Compound	Symmetry	Case	experiment	Functional	Result
trigonal V$_5$Mo$_4$	No. 164	-	-	LDA	density of states within about 0.2 eV of the Fermi level 0.847 states/eV per atom
monoclinic HfTa$_2$Te$_6$	No. 12	-	-	rev-vdW-DF2	density of states within about 0.2 eV of the Fermi level 0.580 states/eV per atom
hexagonal Zr$_3$MnAl$_3$Si$_2$	No. 189	-	-	PBEsol	bulk modulus 138 GPa
monoclinic MoMnCl$_5$	No. 15	-	-	PBEsol+DMFT	largest lasting moment of a d shell in the paramagnet 4.844 μB; largest instantaneous moment of a d shell 4.860 μB
La3YLu2O9	P3m1	+1.5% uniaxial strain along [0001]	-	PBEsol	volume 14 Å³ per atom
Hf3CdC2	P63/mmc	+0.8% biaxial strain in the (11-20) plane	-	r²SCAN	lattice constant a 3.306 Å; lattice constant c 20.43 Å; density 11.61 g/cm³; mean distance to the nearest neighbour 2.407 Å; shortest distance from Hf to its first shell of neighbours 2.226 Å; longest distance from Hf to its first shell of neighbours 2.368 Å
rhombohedral OsTlBr$_6$	No. 166	on the lattice of OsTlCl6	-	HSE06	net magnetic moment 0.0 μB per atom
V3Re3Sb2	R32	-	-	PBEsol	formation energy 0.1 eV per atom
AlCo3	Pm-3m	+1.5% biaxial strain in the (001) plane	-	PBEsol	net magnetic moment 0.9 μB per atom
monoclinic MgCrF$_5$	No. 15	spins parallel	-	r²SCANh	net magnetic moment 0.4 μB per atom
orthorhombic Cu$_3$Mo$_{13}$	No. 38	-	-	r²SCAN	density 9.929 g/cm³; mean distance to the nearest neighbour 2.648 Å; lattice constant a 6.309 Å; lattice constant b 8.776 Å; lattice constant c 8.688 Å; mean distance from the Cu site to its 14 nearest neighbours 2.868 Å
tetragonal RuAu$_7$	No. 139	-	-	PBEsol	transverse speed of sound in a polycrystal 0.977 km/s; elastic Debye temperature 130.0 K
tetragonal BaScSnF	No. 129	-	-	LDA	calculated smallest direct gap 0.218 eV
monoclinic CeCO	No. 12	-	-	PBEsol	calculated band gap 0.0 eV
N-niobia	-	-	Nb2O5 (phase not stated): electron mass 3 m_e (density-of-states)	HSE06	mean electron effective mass 0.66 electron masses
tetragonal CaVO$_2$H	No. 123	-	-	HSE06	net magnetic moment 0.0 μB per atom